Computed values

r²SCAN-D4/SMD//B3LYP-D4 run on HF-induced splitting of GaF₂(H₂O)-NHGa(OH)₂(H₂O) (GaN model cluster) at its Ga–N bond with H₃O⁺ as co-reactant under aqueous conditions, route starting with metal binding of the new group, in 1 M pre-associated etchant with 3 extra explicit solvent waters (remark: this method missed its lab check; the change with temperature is unreliable; the metal has fewer neighbors than in many solids, so may react far more easily than its film; the metal may hold too few waters; ωB97M-V's barriers on metals are below measured ones; forms with a further bridge, which can be much lower, were left out) finished: log10 of the per-bond transition state theory rate in s⁻¹ at 80 °C with 1 M preformed etchant complex = 3.9
r²SCAN ΔSCF on r²SCAN+rVV10 geometries run on bare Pt(111), surface Pt atom (bonded to 9 Pt, and to Si of the adsorbate; 0.2 Å above the adsorbate-free surface's top heavy atom) beside the adsorbed product of the step SiH2Cl2 → SiH2Cl* + Cl*, coverage 0.94 per nm² (remark: its lab check passed, but had no case like this; the program warned about the relaxation's electronic state; the product may have lower forms) finished: E_B(Pt 4f7/2) (E_F = 0, calibrated to one experimental line) = 71.72 eV, platinum 4f7/2 core-electron binding energy shift (ΔCEBE) from the same level in the substrate = 0.66 eV, Pt 4f7/2 core-level shift excluding final-state screening, relative to the same line of the substrate = 0.14 eV, screening component of the substrate-referenced platinum 4f7/2 binding-energy shift = 0.52 eV